DFT results

- Ba2SrCa (F-43m): GGA-PBEsol bulk modulus 11 GPa
- Pb5CdSe3Te3 (P3m1): GGA-PBEsol volume 36.6 Å³ per atom
- In5Au (P4/mmm): r²SCAN density of states within about 0.2 eV of the Fermi level 0.450 states/eV per atom
- HfIr3 (Pm-3m): TM theoretical band gap 0.00 eV